DFT results

Q: What does r²SCAN+rVV10 give for a B atom (bonded to 4 H and B) of intact adsorbed B2H6 on clean C54 TiSi₂(001) surface (adsorption density 0.64 nm⁻²) (remark: the thin slab distorts; the surface is metastable, as it has a lower form; at best metastable, as a reacted form is lower)?
A: The shortest bond length B-H is 1.19 Å, the longest bond length B-H is 1.32 Å, the bond length B-B is 1.74 Å and the height above the adsorbate-free surface's top heavy atom is 4.0 Å.

Q: What does r²SCAN+rVV10 give for a B atom (in B2H4; bonded to 2 H and B, and to 2 Ru of the surface) of reacted B2H6 (split into B2H4 (on Ru) and 2 × H (on Ru)) on pristine RuAl (110) facet (adsorption density 1.00 nm⁻²) (remark: other products may be lower)?
A: The shortest bond length B-H is 1.32 Å, the longest bond length B-H is 1.43 Å, the bond length B-B is 1.72 Å, the shortest bond length B-Ru (to the surface) is 2.02 Å, the longest bond length B-Ru (to the surface) is 2.05 Å and the height above the adsorbate-free surface's top heavy atom is 1.6 Å.

Q: What does r²SCAN+rVV10 give for a B atom (in B2H5; bonded to 4 H and B) of the adsorbed product of the step Si-H* + B2H6 → Si-B2H5* + H2 on Si(100)-(2×1) with two H atoms per dimer, one at each end (adsorption density 0.85 nm⁻²) (remark: the product may have lower forms)?
A: The shortest bond length B-H is 1.19 Å, the longest bond length B-H is 1.32 Å, the bond length B-B is 1.76 Å and the height above the adsorbate-free surface's top heavy atom is 2.3 Å.

Q: What does r²SCAN+rVV10 give for a B atom (in BH2; bonded to 2 H, and to O of the surface) of reacted BH3 (split into BH2 (on O) and H (on Si)) on amorphous SiO2 with 4.1 OH per nm² (coverage 0.69 per nm²) (remark: one small patch, and a learned potential made the glass; the surface is metastable, as it has a lower form; other products may be lower)?
A: The shortest bond length B-H is 1.19 Å, the longest bond length B-H is 1.20 Å, the bond length B-O (to the surface) is 1.37 Å and the height above the adsorbate-free surface's top heavy atom is -0.5 Å.

Q: What does r²SCAN+rVV10 give for a B atom (in B2H5; bonded to 3 H and B, and to 2 Mo of the surface) of reacted B2H6 (split into B2H5 (on Mo) and H (on Mo)) on bare Mo(110) (coverage 0.89 per nm²) (remark: other products may be lower)?
A: The shortest bond length B-H is 1.20 Å, the longest bond length B-H is 1.40 Å, the bond length B-B is 1.82 Å, the shortest bond length B-Mo (to the surface) is 2.29 Å, the longest bond length B-Mo (to the surface) is 2.46 Å and the height above the adsorbate-free surface's top heavy atom is 2.0 Å.

Q: What does r²SCAN+rVV10 give for a B atom (in B2H6; bonded to 3 H, and to O of the surface) of reacted B2H6 (rearranged) on bare m-HfO₂(-111) surface (adsorption density 0.76 nm⁻²) (remark: other products may be lower)?
A: The shortest bond length B-H is 1.19 Å, the longest bond length B-H is 1.44 Å, the bond length B-O (to the surface) is 1.39 Å and the height above the adsorbate-free surface's top heavy atom is 1.3 Å.

Q: What does r²SCAN+rVV10 give for a B atom (bonded to 3 H, and to 3 Ir of the surface) of intact adsorbed BH3 on clean Ir(111) surface (adsorption density 0.98 nm⁻²) (remark: at best metastable, as a reacted form is lower)?
A: The shortest bond length B-H is 1.33 Å, the longest bond length B-H is 1.34 Å, the shortest bond length B-Ir (to the surface) is 2.11 Å, the longest bond length B-Ir (to the surface) is 2.12 Å and the height above the adsorbate-free surface's top heavy atom is 1.4 Å.

Task: estimate the r²SCAN+rVV10 result for a B atom (bonded to 3 H, and to O of the surface) of intact adsorbed BH3 on amorphous Al₂O₃ with 7.2 OH groups/nm² (adsorption density 0.90 nm⁻²) (remark: one small patch, and a learned potential made the glass; the surface is metastable, as it has a lower form; a bond of the surface opens).
Answer: shortest bond length B-H 1.21 Å, longest bond length B-H 1.23 Å, bond length B-O (to the surface) 1.58 Å and height above the adsorbate-free surface's top heavy atom -0.2 Å